Simulation summary

compound; system; theory; remark; σ_ion (total, electron impact, 15 eV) [Å²]; σ_ion (total, electron impact, 20 eV) [Å²]; σ_ion (total, electron impact, 30 eV) [Å²]; σ_ion (total, electron impact, 50 eV) [Å²]; σ_ion (total, electron impact, 70 eV) [Å²]; σ_ion (total, electron impact, 100 eV) [Å²]
gaseous GaHFCl; name: chlorofluorohydridogallium; binary-encounter-Bethe (BEB) theory on G0W0 levels//ωB97X-D3(BJ); not checked against measurements; 0.624; 2.25; 4.54; 6.66; 7.30; 7.38